Computed values

[DD-PBE0 on HSE06 geometries] cubic boron nitride, V_B–S_N pair, charge +1, spin 1/2, about Cs symmetry, nucleus: B with 3 N at 1.53 to 1.55 Å and 1 S at 1.88 Å, 3.1 Å from the atom with the most spin, mean of 2 alike (remark: may be spin-contaminated): ¹¹B Fermi contact term A_iso = 12.4 MHz, A_dip(¹¹B) (A∥ = A_iso + 2A_dip) = 4.45 MHz, C_Q(¹¹B) = 1.16 MHz, net spin within the atom's Voronoi cell = 0.047 electrons